{"compound": "CoGeSb", "space_group": "Pbca", "method": "PBE", "net magnetic moment μ [μB/atom]": 0.0}
{"compound": "ordered In₀.₅Al₀.₅P₀.₂₅As₀.₇₅", "space_group": "R3m", "system": "(112̄0) in-plane biaxial strain of -1.6%", "method": "PBEsol", "V/N [Å³/atom]": 20}